Simulation summary

Q: What does r2SCAN+rVV10 give for triclinic C18H28Br2 (No. 2)?
A: The elastic constant (C45) is 2.3 GPa, the elastic constant (C46) is -0.3 GPa and the elastic constant (C56) is 2.9 GPa.

Task: estimate the DFT (r2SCAN) result for LiEuGe2 (Pnma).
Answer: elastic constant (C44) 42.8 GPa, elastic constant (C55) 35.3 GPa and elastic constant (C66) 49.0 GPa

Q: What does DFT (r2SCAN) give for Mg7Rh3 (C2/m)?
A: The elastic constant (C44) is 38.7 GPa, the elastic constant (C55) is 16.6 GPa, the elastic constant (C66) is 47.6 GPa, the elastic constant (C15) is 9.0 GPa, the elastic constant (C25) is -8.6 GPa and the elastic constant (C35) is -9.0 GPa.

Task: estimate the DFT (r2SCAN) result for tetragonal Ti2MnNiPt2Ga2 (No. 115).
Answer: elastic constant (C11) 198 GPa, elastic constant (C12) 133 GPa, elastic constant (C13) 137 GPa, elastic constant (C33) 188 GPa, elastic constant (C44) 72.0 GPa and elastic constant (C66) 80.3 GPa

Task: estimate the r2SCAN+rVV10 result for ZnAl2Te3Se (P1).
Answer: elastic constant (C44) 33.0 GPa, elastic constant (C55) 33.0 GPa, elastic constant (C66) 32.0 GPa, elastic constant (C14) 0.3 GPa, elastic constant (C15) -4.3 GPa and elastic constant (C16) 3.2 GPa

Q: What does r2SCAN+rVV10 give for monoclinic Cs3BAs2 (No. 15)?
A: The elastic constant (C11) is 26.2 GPa, the elastic constant (C12) is 12.1 GPa, the elastic constant (C13) is 11.4 GPa, the elastic constant (C22) is 22.5 GPa, the elastic constant (C23) is 11.8 GPa and the elastic constant (C33) is 27.9 GPa.

Task: estimate the DFT (r2SCAN) result for tetragonal Cu5ZnIn2 (No. 123).
Answer: elastic constant (C11) 189 GPa, elastic constant (C12) 57.4 GPa, elastic constant (C13) 120 GPa, elastic constant (C33) 127 GPa, elastic constant (C44) 64.5 GPa and elastic constant (C66) 5.4 GPa

Q: What does r2SCAN+U give for trigonal Na2BaCoV2O8 (No. 147)?
A: The elastic constant (C15) is -1.3 GPa.

Q: What does DFT (r2SCAN) give for Ti3Pd4Al2 (C2/m)?
A: The elastic constant (C11) is 238 GPa, the elastic constant (C12) is 140 GPa, the elastic constant (C13) is 97.7 GPa, the elastic constant (C22) is 218 GPa, the elastic constant (C23) is 105 GPa and the elastic constant (C33) is 275 GPa.

Task: estimate the DFT (r2SCAN) result for monoclinic cesium sodium hexacyanocobaltate(III) (No. 14).
Answer: elastic constant (C44) 7.3 GPa, elastic constant (C55) 6.0 GPa, elastic constant (C66) 13.0 GPa, elastic constant (C15) -0.3 GPa, elastic constant (C25) -0.1 GPa and elastic constant (C35) 0.2 GPa

Task: estimate the DFT (r2SCAN) result for tetragonal YNi2Cu4 (No. 139).
Answer: elastic constant (C11) 194 GPa, elastic constant (C12) 143 GPa, elastic constant (C13) 87.9 GPa, elastic constant (C33) 257 GPa, elastic constant (C44) 48.5 GPa and elastic constant (C66) 68.6 GPa

Q: What does DFT (r2SCAN) give for CaTi2N3 (Immm)?
A: The elastic constant (C44) is 137 GPa, the elastic constant (C55) is 44.5 GPa and the elastic constant (C66) is 140 GPa.

Task: estimate the DFT (r2SCAN) result for orthorhombic Sr2NiAuSn4 (No. 38).
Answer: elastic constant (C11) 107 GPa, elastic constant (C12) 31.8 GPa, elastic constant (C13) 54.5 GPa, elastic constant (C22) 78.0 GPa, elastic constant (C23) 41.9 GPa and elastic constant (C33) 110 GPa

Task: estimate the DFT (r2SCAN) result for tetragonal TiAg4 (No. 87).
Answer: elastic constant (C16) -12.2 GPa

Task: estimate the DFT (r2SCAN) result for Ti5VZn4 (P4/mmm).
Answer: elastic constant (C11) 156 GPa, elastic constant (C12) 111 GPa, elastic constant (C13) 106 GPa, elastic constant (C33) 160 GPa, elastic constant (C44) 102 GPa and elastic constant (C66) 92.5 GPa

Q: What does r2SCAN+rVV10 give for rock-salt lead sulfide?
A: The elastic constant (C11) is 149 GPa, the elastic constant (C12) is 16.7 GPa and the elastic constant (C44) is 20.0 GPa.
In experiments on PbS (Fm-3m), the C11 is 127 GPa (rock salt, 300 K), the C12 is 29.8 GPa (300 K) and the C44 is 25 GPa (galena, single crystal, 298 K).

Q: What does DFT (r2SCAN) give for Sc5Co (C2/m)?
A: The elastic constant (C46) is -7.7 GPa.

Task: estimate the DFT (r2SCAN) result for orthorhombic SrSbF5 (No. 57).
Answer: elastic constant (C44) 34.5 GPa, elastic constant (C55) 27.9 GPa and elastic constant (C66) 14.5 GPa

Q: What does r2SCAN+U give for tavorite lithium iron hydroxyphosphate?
A: The elastic constant (C44) is 72.9 GPa, the elastic constant (C55) is 60.2 GPa, the elastic constant (C66) is 57.0 GPa, the elastic constant (C14) is 1.7 GPa, the elastic constant (C15) is 5.5 GPa and the elastic constant (C16) is -4.3 GPa.

Q: What does r2SCAN+U give for orthorhombic Na2NiO2 (No. 36)?
A: The elastic constant (C11) is 282 GPa, the elastic constant (C12) is 37.5 GPa, the elastic constant (C13) is 23.2 GPa, the elastic constant (C22) is 103 GPa, the elastic constant (C23) is 72.5 GPa and the elastic constant (C33) is 119 GPa.

Q: What does DFT (r2SCAN) give for tetragonal SrPtSnGe2 (No. 107)?
A: The elastic constant (C11) is 114 GPa, the elastic constant (C12) is 65.8 GPa, the elastic constant (C13) is 65.9 GPa, the elastic constant (C33) is 121 GPa, the elastic constant (C44) is 29.3 GPa and the elastic constant (C66) is 29.1 GPa.

Q: What does DFT (r2SCAN) give for monoclinic Sr8Ga2Ge (No. 12)?
A: The elastic constant (C44) is 18.4 GPa, the elastic constant (C55) is 7.0 GPa, the elastic constant (C66) is 19.4 GPa, the elastic constant (C15) is -5.4 GPa, the elastic constant (C25) is -0.3 GPa and the elastic constant (C35) is -2.6 GPa.

Q: What does DFT (r2SCAN) give for Ti2GaAl3 (Cmmm)?
A: The elastic constant (C44) is 101 GPa, the elastic constant (C55) is 100 GPa and the elastic constant (C66) is 87.5 GPa.

Q: What does r2SCAN+U give for trigonal Sr3CuFe2O9 (No. 164)?
A: The elastic constant (C11) is 276 GPa, the elastic constant (C12) is 97.7 GPa, the elastic constant (C13) is 88.1 GPa, the elastic constant (C33) is 287 GPa, the elastic constant (C44) is 80.4 GPa and the elastic constant (C14) is 10.7 GPa.